DFT results

Crystal, Symmetry, System, Method, Result
ZrHfCN, No. 99, "neutral Hf-site vacancy (V_{Hf}) (next to 4 C and 2 N), 48-site supercell, all Δμ = 0 relative to the elemental phases", r2SCAN meta-GGA, formation enthalpy 5.79 eV
Al₆Y, No. 125, "Zr substituting for Y (Zr_{Y}), 1 in every 4 substituted", DFT (PBEsol), D(E) averaged from about 0.4 eV below to about 0.4 eV above EF 0.334 states/eV per atom
SnAg₅Mg₄ (110), No. 123, 4.8 Å thick film, r²SCAN+D3(BJ)-ATM, D(E) averaged from about 0.2 eV below to about 0.2 eV above EF 0.366 states/eV per atom
V₂Nb₂PbO₁₁, No. 166, -, HSE06 hybrid DFT, median optical excitation energy 7.695 eV
Hf₅Ge₃, No. 193, "Zr substituting for Hf (Zr_{Hf}) (15-fold site), 1 in every 20 substituted", HSE06 hybrid DFT, D(E) averaged from about 0.4 eV below to about 0.4 eV above EF 0.371 states/eV per atom
HfAuN, Pmmn, -, HSE06 hybrid DFT, computed Eg 0.00 eV
In₈Ag₄La, No. 12, -, PET-MAD-S 1.6 (machine-learned potential), formation energy -0.23 eV atom⁻¹
Bi₂Te₂Se (010), No. 11, 8.7 Å thick film, r2SCAN meta-GGA, E_surf 0.20 J m⁻²